amorphous HfO2 with 6.7 OH per nm², Cl atom (bonded to Si; accepting an H bond from O; one of 2 alike) of intact adsorbed Si2Cl6, coverage 0.84 per nm² by PBEsol ΔSCF on r²SCAN+rVV10 geometries (remark: not checked against measurements; one small patch, and a learned potential made the glass; at best metastable, as a reacted form is lower) → Cl 2p3/2 XPS chemical shift referenced to the Cl atom bonded to Si in the free Si₂Cl₆ molecule -3.73 eV